Simulation summary

We ran LAK on CsYLuBr7 (Amm2) (remark: doubtful: it includes the strain energy of another functional's geometry) and found that its mixing enthalpy with respect to Cmmm CsY2Br7 and Cmmm CsLu2Br7 is 1.242 meV/atom.